First-principles data

Compound & System & Functional & Remark & Log10 of the rate constant of crossing the barrier in s⁻¹ (from the adsorbed state, 300 °C) & Log10 of the rate constant of crossing the barrier in s⁻¹ (from the adsorbed state, 400 °C) \\
\hline
α-cristobalite SiO$_2$(101) slab with 4.9 single Si–OH groups per square nanometer of surface & reaction O-AsCl2* + H2O → O-AsCl(OH)* + HCl (co-reactant's ligand exchange; following O-H* + AsCl3 → O-AsCl2* + HCl; the grafted As is bonded to one O of the surface), 1.63 nm² cell & transition-state theory on r²SCAN+rVV10 & this method missed its lab check on barriers; a higher saddle may lie on the way; the products lie above the transition state & 4.4 & 5.5 \\